{"formula": "Hf₇N₇Te₃", "sg": "P-3", "xc": "DFT-r2SCAN", "E_f [eV/atom]": -1.62}
{"formula": "sodium nickel oxide Na₄Ni₇O₁₆", "sg": "P-1", "xc": "DFT-PBEsol", "E_f [eV/atom]": -1.04}
{"formula": "Pd5Sb", "sg": "Cmmm", "xc": "DFT-r2SCAN", "E_f [eV/atom]": -0.29}
{"formula": "GeSi2O6", "sg": "Pnma", "xc": "r2SCAN+rVV10", "E_f [eV/atom]": -2.55}
{"formula": "YAgS4", "sg": "P4/nbm", "xc": "rev-vdW-DF2", "E_f [eV/atom]": -0.90}
{"formula": "K₂HgSiO₄", "sg": "I-4", "xc": "DFT-r2SCAN", "E_f [eV/atom]": -1.97}
{"formula": "LiZnBe₃AsTe₃", "sg": "P3m1", "xc": "DFT-r2SCAN", "E_f [eV/atom]": -0.46}
{"formula": "lithium zinc aluminum antimonide LiZnAlSb₂", "sg": "P-4m2", "xc": "DFT-HSE06", "E_f [eV/atom]": -0.34}